Calculated properties

compound  space group  system  functional  remark  kink formation energy [meV]  mean distance between thermal kinks (estimated at 25 °C for independent kinks) [nm]  mean distance between thermal kinks (estimated at 200 °C for independent kinks) [nm]  mean distance between thermal kinks (estimated at 400 °C for independent kinks) [nm]
copper  Fm-3m  step-edge kink (close-packed B step with triangular microfacets) on the (111) facet, using the kinked (17 19 9) surface without reconstruction, kink separation 11.4 Å, terraces of width 7.3 Å  RPBE on rescaled PBEsol geometries  the same calculation in r2SCAN+rVV10 missed its lab check; not converged with the slab's thickness or the k-mesh  107  8.3  2.0  1.0